First-principles data

Compound  Space group  System  Functional  Remark  Result  lab value
NaFeO2 (sodium ferrite)  C2/m  -  PBE  -  largest spin moment on one atom 3.687 μB  NaFeO2 (β, Pna21): ordered moment 4.2 μB (for Fe, 290 K)
CuAu-ordered AISe  -  F_i^0, 32-atom supercell, elemental reference states  PBE+D3(BJ)  doubtful: it includes the strain energy of another functional's geometry  defect formation energy -1.26 eV  -
TiW  Cmmm  -  PBEsol  -  volume 15.6 Å³ per atom  -
Cd6Te2S3Se  Cm  -  HSE06@PBE  -  calculated band gap 1.35 eV  -
tetragonal chalcocite (dicopper sulfide)  -  (001) surface, 5.2 Å thick film  PBEsol  -  surface energy 0.61 J/m²  -
titanium(IV) oxide-II  -  (010) surface, 8.2 Å thick film  PBEsol  -  ionization potential 7.19 eV  TiO2 (anatase, I41/amd): ionisation energy 7.3 eV (valence band maximum relative to vacuum)
hcp titanium  -  Hf_Ti, with 2.78% hafnium  revPBE  -  density of states within about 0.4 eV of the Fermi level 1.171 states/eV per atom  -
Pt3PdSi2  Amm2  -  PBEsol  -  lattice constant a 7.168 Å; lattice constant b 11.15 Å; lattice constant c 6.431 Å  -
Nb2C  P-3m1  N substituting for C, 1 in 9  PBEsol  -  density of states within about 0.4 eV of the Fermi level 0.489 states/eV per atom  -
MoReS2Te2  Imm2  neutral Te interstitial, 24-atom cell  r2SCAN  -  density of states within about 0.4 eV of the Fermi level 0.315 states/eV per atom  -
AlSb (aluminium antimonide)  -  slab model of the (110) surface, ~8 Å thick  revPBE  -  work function 4.78 eV  -
YNbO4 (yttrium orthoniobate)  P21  (100) surface, 10.2 Å thick film  PBE  -  ionization potential 6.85 eV  -
ScAlO3 (scandium orthoaluminate)  R3c  -  PBE  -  mean electron mass 3.28 electron masses  -
B2NP  R3m  (11-20) surface, 5.8 Å thick film  HSEsol  -  ionization potential 5.94 eV  -
SiGeN2O  P21  -  PBE  -  energy of formation -1.01 eV per atom  -
Si2CGe  P3m1  (11-20) surface, 3.4 Å thick film  PBEsol  -  mean distance to the nearest neighbour 1.983 Å; distance between the film's outermost nuclei 2.869 Å; shortest distance between two atoms 1.756 Å  -
thortveitite-type In2Ge2O7  C2/m  (110) surface, 10.5 Å film  PBEsol  -  electron affinity 5.74 eV  -
Al4In4Te2Se3S3  P3m1  -  MACE-MPA-0+D3(BJ) (machine-learned potential)  -  volume 27.6 Å³ per atom  -
CoNiAl5  Cm  -  PBEsol  -  volume 13.7 Å³ per atom  -
AlInGa4P4As2  Cm  (010) surface, 17.8 Å thick film  HSE06@PBE  -  calculated smallest direct gap 1.890 eV  -
Hf3TiC4  R-3m  (11-20) surface, 6.4 Å film  LDA  -  surface energy 3.90 J/m²  -
tetragonal potassium hydrogen fluoride  -  (100) surface, 5.5 Å thick film  r2SCAN  -  distance between the film's outermost nuclei 4.280 Å; shortest distance between two atoms 1.056 Å  -
GeSi2  C2/m  V_Si^0 (site 2 of 4), supercell of 36 atoms  PBE  -  calculated gap between filled and empty levels 0.000 eV  -
Co3Cu2  Immm  (001) surface, 18.2 Å thick film  LDA  -  density of states within about 0.2 eV of the Fermi level 1.213 states/eV per atom; spin polarisation near the Fermi level -64.35 %; largest spin moment on one atom 1.638 μB  -